Computed values

We ran PET-OMat-S (machine-learned potential) on WTiO4 in Cmmm, No. 65 (remark: doubtful: it relaxed to a cell whose proportions differ from the given one's by over 8%; without LO-TO splitting) and found that its highest Γ-point phonon frequency is 739 cm^-1.

We ran PET-OMat-S (machine-learned potential) on a two-dimensional structure of WS2 (+1.6% in-plane uniaxial strain perpendicular to the shortest lattice vector) (remark: without LO-TO splitting) and found that its highest Γ-point phonon frequency is 423 cm^-1.

We ran GFN1-xTB (tight binding) on In2AlP2As in P3m1 (remark: without LO-TO splitting) and found that its highest Γ-point phonon frequency is 364 cm^-1.

We ran DFT (LDA) on 1T-NiTe2 in P-3m1 (-2% biaxial strain in the (0001) plane) (remark: without LO-TO splitting) and found that its highest Γ-point phonon frequency is 233 cm^-1.

When InBAs2 in P-4m2, No. 115 ((001)-plane biaxial strain: +1.5%) is calculated with DFT-r2SCAN (remark: without LO-TO splitting), the highest Γ-point phonon frequency is 573 cm^-1.

When ordered HgSe0.5Te0.5 in R3m, No. 160 (lattice parameters set to Cd2SeTe values) is calculated with PET-OMat-S (machine-learned potential) (remark: without LO-TO splitting), the highest Γ-point phonon frequency is 153 cm^-1.

When L10 AuCu in P4/mmm, No. 123 ((001)-plane biaxial strain: -0.5%) is calculated with DFT-r2SCAN (remark: without LO-TO splitting), the highest Γ-point phonon frequency is 192 cm^-1.

We ran PBE+D3 on ordered Cd0.5Zn0.5Se0.5Te0.5 in P3m1, No. 156 (ε_[11-20] = +1.6%, uniaxial) (remark: without LO-TO splitting) and found that its highest Γ-point phonon frequency is 229 cm^-1.